crystal	symmetry	case	experiment	functional	remark	result
LiNbO3-type ZnTiO3	R3c	-	ZnTiO3 (R-3): band gap 3.06 eV	DD-RSH-CAM	-	theoretical max. energy gap near EF 5.849 eV; theoretical gap between the highest occupied and lowest unoccupied levels 5.849 eV
trigonal HfTaSSe3	P3m1, trigonal	neutral vacant S site (VS), 24-atom supercell, elemental reference states	-	HSE06+D3(BJ)	doubtful: it includes the strain energy of another functional's geometry	energy of formation 2.89 eV
hexagonal Mg-Bi compound Mg5Bi (10-10) surface	P-62m, hexagonal	4.8 Å slab	-	rMS-RPBEl	doubtful	DOS within ~0.2 eV of EF 0.734 states/eV per atom
IrNiRu2Cu2	C2/m	-	-	hybrid DFT (HSE06)	-	DOS within ~0.4 eV of EF 0.717 states/eV per atom; ΔE_mix vs. P-3m1 IrNi3Cu2 and P-3m1 IrRu3Cu2 115.9 meV/atom
tetragonal Fe-Ir compound Fe8Ir	I4/mmm, tetragonal	-	-	PET-OMat-S (machine-learned potential)	-	elastic stiffness coefficient c44 110.2 GPa; Poisson's ratio from the Hill-averaged bulk and shear moduli 0.251; aggregate compressional wave velocity VP 5.110 km/s; transverse elastic wave velocity in the polycrystal 2.945 km/s; Debye temperature from elastic constants 424.8 K
tetragonal Rh-In compound RhIn2 (101) surface	I4/mcm, tetragonal	8.6 Å slab	-	hybrid DFT (HSE06)	-	electron work function 4.38 eV
Y6Sb5Se	C2/m	-	-	r2SCAN+SOC	-	DOS within ~0.4 eV of EF 0.197 states/eV per atom
orthorhombic Cu3NiTe2Se2	Cmm2, orthorhombic	-	-	HSEsol	doubtful: the cells may differ in a second way, such as a distortion that only some of them made, so their differences needn't come from the stated change	DOS within ~0.4 eV of EF 0.408 states/eV per atom